Task: estimate the SevenNet-0+D3(BJ) (machine-learned potential) result for Zn4Cd2SOTe4 (C2, #5).
Answer: volume per atom 25.3 Å³ per atom

Task: estimate the r2SCAN+rVV10 result for BiTeBr (P63mc).
Answer: volume per atom 35.2 Å³ per atom

Task: estimate the DFT (LDA) result for AgCuTl2Se4 (I-42m).
Answer: volume per atom 26.2 Å³ per atom

Task: estimate the DFT-PBEsol result for SrAl2As2 (P63/mmc).
Answer: volume per atom 24.4 Å³ per atom

Q: What does PET-MAD-S 1.6 (machine-learned potential) give for La4Sc (R-3m) (at 0.5 GPa)?
A: The volume per atom is 33.3 Å³ per atom.

Q: What does DFT-PBEsol give for Li2In2TeSe3 (C2)?
A: The volume per atom is 27.3 Å³ per atom.

Task: estimate the SevenNet-l3i5+D3(BJ) (machine-learned potential) result for Cu2TeF6 (P-31m, #162).
Answer: volume per atom 13.8 Å³ per atom

Task: estimate the HISS result for Ta2NbC2 (R-3m, #166).
Answer: volume per atom 12.6 Å³ per atom